First-principles data

Compound, Symmetry, Theory, Energy of mixing from ZrSiO4 and ZrGeO4 in the I41/amd structure [meV/atom]
Zr₂SiGeO₈, "I4̄m2, no. 119", LDA, 8.557